First-principles data

Cu3GeO4 in C2/m; rev-vdW-DF2; average nearest-neighbor distance at the 4-coordinate Cu site 1.940 Å
CuCdZn₂O₄ in Pm; DFT-PBEsol; average nearest-neighbor distance at the 4-coordinate Cu site 1.945 Å
CuGeO₂ in Cm; rev-vdW-DF2; average nearest-neighbor distance at the 4-coordinate Cu site 2.100 Å
MgCuO2 in Cm; DFT-PBE; average nearest-neighbor distance at the 4-coordinate Cu site 1.989 Å